{"compound": "Ca2Pt3NiGe4", "space_group": "P-4m2", "system": "neutral Ni-on-Pt antisite (5-fold site), 30-atom cell, from the pure elements", "method": "SevenNet-0 (machine-learned potential)", "formation energy [eV]": 0.59}
{"compound": "Ti6TaCo5", "space_group": "Immm, #71", "system": "neutral Co vacancy (site 1 of 3), 24-atom cell, μ_i = μ_i(pure element)", "method": "SOGGA", "remark": "doubtful: it includes the strain energy of another functional's geometry", "formation energy [eV]": 2.04}
{"compound": "Cs2TaBr6", "space_group": "Fm-3m, #225", "system": "neutral Cs vacancy, 36-atom cell, μ_i = μ_i(pure element)", "method": "r2SCAN meta-GGA", "formation energy [eV]": 2.66}
{"compound": "MgCd2HgTe4", "space_group": "Amm2", "system": "neutral Te vacancy (next to 2 Cd and 2 Mg), 32-atom cell, from the pure elements", "method": "HSE06 hybrid DFT", "remark": "doubtful: it includes the strain energy of another functional's geometry", "formation energy [eV]": 3.22}